Formula	Symmetry	Method	Remark	Result
CsCaAsO4	P21/m	HSE	-	theoretical smallest direct gap 5.77 eV; bandgap calculated with spin–orbit coupling (SOC) 5.77 eV
lanthanum magnesium titanium oxide La2MgTiO6	R-3	r²SCAN	-	theoretical smallest direct gap 3.77 eV
K2PrErS4	P2/m	HSE	4f levels left out	theoretical smallest direct gap 3.11 eV
Y(BH4)3	Fm-3c	HSE	-	theoretical smallest direct gap 5.89 eV; bandgap calculated with spin–orbit coupling (SOC) 5.87 eV
calcium tungsten oxide Ca2WO5	P21/c	HSE	-	theoretical smallest direct gap 4.24 eV; bandgap calculated with spin–orbit coupling (SOC) 4.18 eV; theoretical lowest direct bandgap including spin-orbit interaction 4.18 eV
AgAuF6	P312	r²SCAN	-	theoretical smallest direct gap 0.85 eV; bandgap calculated with spin–orbit coupling (SOC) 0.76 eV
Cs3BaGe2Cl9	P-3m1	HSE	-	theoretical smallest direct gap 3.32 eV; bandgap calculated with spin–orbit coupling (SOC) 3.22 eV; theoretical lowest direct bandgap including spin-orbit interaction 3.22 eV
C3H4N2O2	C2/c	HSE	-	theoretical smallest direct gap 5.56 eV; bandgap calculated with spin–orbit coupling (SOC) 5.56 eV
potassium indium iodide K2InI3	Immm	HSE	-	theoretical smallest direct gap 3.28 eV; bandgap calculated with spin–orbit coupling (SOC) 3.14 eV; theoretical lowest direct bandgap including spin-orbit interaction 3.18 eV
Bi2Cu5B4O14	P-1	r2SCAN+U	-	theoretical smallest direct gap 2.21 eV; bandgap calculated with spin–orbit coupling (SOC) 2.11 eV
Cs2TlCrCl6	Fm-3m	HSE	-	theoretical smallest direct gap 3.21 eV; bandgap calculated with spin–orbit coupling (SOC) 3.11 eV
BaCa3Si10O6N12	P1	HSE	-	theoretical smallest direct gap 5.13 eV; bandgap calculated with spin–orbit coupling (SOC) 4.64 eV
iron indium fluoride FeInF6	P-31c	HSE	-	theoretical smallest direct gap 5.39 eV
CaGe3Br8	R-3m	HSE	-	theoretical smallest direct gap 3.38 eV; bandgap calculated with spin–orbit coupling (SOC) 3.11 eV
TlCuZrTe2S	Cmcm	HSE	-	theoretical smallest direct gap 0.31 eV; bandgap calculated with spin–orbit coupling (SOC) 0.22 eV; theoretical lowest direct bandgap including spin-orbit interaction 0.22 eV
MgMnGe2O6	C2/c	HSE	-	theoretical smallest direct gap 2.96 eV
gold chromium telluride AuCrTe2	R-3m	HSE	-	theoretical smallest direct gap 1.34 eV
cesium rubidium indium bromide CsRbInBr3	Cmmm	HSE	-	theoretical smallest direct gap 1.42 eV; bandgap calculated with spin–orbit coupling (SOC) 1.02 eV
C17H16N2O	P1	HSE	-	theoretical smallest direct gap 5.06 eV; bandgap calculated with spin–orbit coupling (SOC) 4.86 eV
C10H14CuN2O6Se	P-1	HSE	-	theoretical smallest direct gap 3.46 eV
AgBSe2	C2/m	HSE	-	theoretical smallest direct gap 1.90 eV; bandgap calculated with spin–orbit coupling (SOC) 1.65 eV
platinum bromide PtBr2	R-3m	r2SCAN+rVV10	-	theoretical smallest direct gap 1.66 eV; bandgap calculated with spin–orbit coupling (SOC) 1.44 eV
rubidium manganese chloride Rb3MnCl7	P4/mbm	r2SCAN+U+rVV10	-	theoretical smallest direct gap 0.99 eV
C26H18Br4CuN4O2	P-1	HSE	-	theoretical smallest direct gap 1.81 eV